DFT results

transition-state theory on optB88-vdW//r2SCAN+rVV10 (no better than guessing on published processes) run on bare Ru(0001) versus amorphous SiO2 with 4.1 Si-CH3 per nm², initial uptake of tricarbonyl(trimethylenemethane)ruthenium after the inhibitor aniline (100 Pa; a full layer wherever it stays), partial pressure of the precursor: 10 Pa (remark: r2SCAN+rVV10 missed its lab check on sticking probabilities; first steps on ideal surfaces, not a film's selectivity; one patch of a glass that a learned potential made; the slab may have a lower form; this approach missed its lab check on selectivity; uptake on Ru(0001) may be too high; uptake on methylated SiO2 is rough) finished: log10 of the uptake rate on Ru(0001) over that on methylated SiO2 (150 °C) = 15.5, log10 of the uptake rate on Ru(0001) over that on methylated SiO2 (250 °C) = 12.9, log10 of the uptake rate on Ru(0001) over that on methylated SiO2 (350 °C) = 11.2